Calculated properties

tetragonal Ru-Co-Al compound Ru$_3$CoAl$_4$ (#123), Ga substituting for Co (Ga$_{Co}$), 1-in-4 replacement by HSE06 -> substitution energy -0.29 eV